We ran r2SCAN+rVV10 on a (100)-oriented CeTeCl surface (space group #62) (Te-terminated, with Cl beneath, from the bulk band edges) and found that its electron affinity is 4.78 eV.